| Compound | Space group | Case | Functional | Remark | Result |
|---|---|---|---|---|---|
| single vacancy on the (10$\bar{1}$0) face of hexagonal close-packed ruthenium | - | ideal cut, lowest-energy termination | RPBE | not checked against measurements | formation energy, with the bulk as the reference state 0.98 eV |
| gas-phase reaction MoOF4 + Si(NH2)4 → MoO(NHSi(NH2)3)F3 + HF | - | second reactant: a molecular model of an amino group; surface modeled: silicon nitride | ωB97X-D3(BJ) (ωB97X-V for some structures) | the new group bends back onto the metal, which a surface may not allow | reaction entropy ΔS$_r$ (298 K, 1 bar) -21.6 J/(mol K); change in zero-point energy on reaction -5.9 kJ/mol |
| the reactant complex of the gas-phase reaction CH3CH2OH + SiF(OSiH3)3 → HF + Si(OSiH3)3(OCH2CH3) | - | singlet; second reactant: a molecular model of a fluoride; surface modeled: silica | ωB97M-V//ωB97X-D3(BJ) | not checked against measurements | enthalpy relative to the separated reactants at 298 K -33.9 kJ/mol |
| m-HfO$_2$ | - | Ta interstitial (Ta$_{\mathrm{i}}$), charge -2, spin 1/2, about C1 symmetry, nucleus: Hf with 7 O at 2.11 to 2.27 Å, 3.23 Å from the atom with the most spin | r2SCAN on HSE06 geometries | hardly checked against measurements for such a metal; this charge is never the stable one; the orbital term is left out, and may be large; the isotropic part lacks core polarization | A$_{iso}$(¹⁷⁷Hf) 0.30 MHz; ¹⁷⁷Hf anisotropic hyperfine parameter b (A∥ = a + 2b) 3.88 MHz |
| cleavage of iodine from surface-bound SiHI$_2$, with SiHI and I both staying adsorbed, on NiSi$_2$(111) terminated by silicon | - | - | rev-vdW-DF2 | not checked against measurements | Δ$_r$E for separately adsorbed species -0.09 eV |
| reaction AlCl* → Al* + Cl* on the Al/Ir-terminated IrAl(110) surface | - | - | rev-vdW-DF2 | this method puts whole depositions too far uphill | Δ$_r$E for separately adsorbed species 1.03 eV |
| free pair of neutral titanium and cadmium atoms | - | lowest electronic state found, spin-unrestricted | scalar-relativistic r2SCAN | - | net number of unpaired spins at a separation of 0.7 Å 4; net number of unpaired spins at a separation of 0.8 Å 4; net number of unpaired spins at a separation of 0.9 Å 4; net number of unpaired spins at a separation of 1 Å 4; net number of unpaired spins at a separation of 1.1 Å 4; net number of unpaired spins at a separation of 1.2 Å 4 |
| cubic BP | - | Si interstitial (Si$_{\mathrm{i}}$), charge +2, no free-carrier scattering, 1e20 defects/cm³ | HSE06 (partly with r2SCAN force constants) + T-matrix and Boltzmann transport | the same calculation in r2SCAN missed its lab check on dopants that give free carriers; from a small supercell, whose images affect the defect strongly; the force constants are rough | LTC at room temperature with the defect modelled as massless and altering only the interatomic force constants 246 W/(m·K) |
| TiN | Fm$\bar{3}$m, #225 | (113) facet, unreconstructed, vicinal to N-ended (111), second lowest-energy edge termination in PBEsol at midway chemical potentials, whose least coordinated atom is Ti with 3 neighbours, with 1.3 fewer N atoms per period than the crystal and its terraces would have | r2SCAN+rVV10 on rescaled PBEsol geometries | not checked against measurements; run without spin, though a magnetic state lies lower | γ$_{surf}$ (chemical potentials midway between the pure elements' limits) 3.31 J/m² |
| the reaction Rh(C2H4)2(Cp)* → Rh(cyclo[CCHCHCHCH])(C2H4)2* + H* on Rh(111) precovered with 5.1 O per nm² | - | 1.57 nm² cell | harmonic transition-state theory on RPBE//rev-vdW-DF2 | may be too fast, as any rise to the separated fragments isn't counted | base-10 logarithm of the forward reaction rate constant in s⁻¹ at 200 °C 5.2; base-10 logarithm of the forward reaction rate constant in s⁻¹ at 300 °C 6.5; base-10 logarithm of the forward reaction rate constant in s⁻¹ at 400 °C 7.4 |
| beta-Si3N4 | P63/m | Ga on Si's site, charge 0, spin 1/2, about Cs symmetry, nucleus: N with 3 Si at 1.74 to 1.76 Å, 2.82 Å from the atom with the most spin, mean of 2 alike | HSE06 | - | site-projected net spin of p character (PAW sphere) 0.074 electrons |
| the aqueous cleavage of the Si-H bond of Si(GeH3)2(OH)-H (a cluster model of SiGe) by HF | - | 3 further explicit waters, etchant at 1 mol/L, associative path | PBE0-D3(BJ)/SMD//B3LYP-D4 | this method missed its lab check | Gibbs free energy of activation ΔG‡ at 25 °C for the greatest climb from the reactants or any previously reached minimum 63.3 kJ/mol; log10 of the Eyring rate constant per bond (s⁻¹) at 25 °C and 1 M etchant 1.7 |
| aqueous cleavage of the Si-C bond of Si(OH)3-C2H5 (a cluster model of a low-k film, as made or after a plasma) by HF | - | 3 further explicit waters, etchant at 1 mol/L, associative path | DLPNO-CCSD(T)/CBS//B3LYP-D4 plus ωB97M-V/SMD solvation | this method missed its lab check | Gibbs free energy of activation ΔG‡ at 25 °C for the greatest climb from the reactants or any previously reached minimum 171.3 kJ/mol; log10 of the Eyring rate constant per bond (s⁻¹) at 25 °C and 1 M etchant -17.2 |
| the reaction WBr5* + Si* → WBr4* + SiBr* on Si-terminated tetragonal WSi2(112) | - | - | harmonic transition-state theory on optB88-vdW//rev-vdW-DF2 | the same calculation in rev-vdW-DF2 missed its lab check on barriers; the surface itself rearranges; further bonds break past the saddle | log10 of the reverse rate constant in s⁻¹ at 300 °C, per site at unit coverages 3.7 |
| amorphous MoO$_3$ with 4.1 OH/nm² (model of the native oxide on Mo) | - | reaction [C2H3O2]* + HfCl4 → Cl* + [C2H3O2]HfCl3* at a full inhibitor layer of acetic acid (bound by AcOH + OH* → C2H3O2* + H2O; 4.1 per nm²), 1.46 nm² cell, gas at 10 Pa | transition-state theory on ωB97M-V//r2SCAN+rVV10 | not checked against measurements; a lower path may exist; a structure isn't fully relaxed; a surface atom is drawn up, over an unknown barrier; from a constrained structure, not a true saddle; in the adsorbed product the ligand only bridges to the surface; one patch of a glass that a learned potential made; other bonds change too; the reference layer relaxed to a lower form; with estimated vibrations | base-10 logarithm of the reverse rate coefficient in s⁻¹ at 250 °C 7.7 |
| In-Ga-Zn oxide (amorphous, 3:1:2 metal atomic ratio) | - | O atom (neighbours Zn at 1.88 Å (which has 4 O), Zn at 1.91 Å (4 O), In at 2.14 Å (6 O)), defect-free, quenched sample 2, 1 eV broadening, energy scale calibrated to ZnO's measured peak | r2SCAN with half a core hole | such values missed their lab check; a learned potential made the glass | O K-edge absorption onset at a cross section of 0.25 Mb 531.36 eV; O K-edge XAS centroid (528–548 eV) 538.60 eV; O K-edge XANES peak energy (peak 1 of 4) 534.3 eV; energy of the 2nd of 4 peaks in the O K-edge XANES 536.4 eV; E$_{peak}$ (O K-edge absorption, peak 3 of 4) 540.2 eV; X-ray absorption peak energy E$_p$ (O K edge, 4th of 4 peaks) 546.5 eV |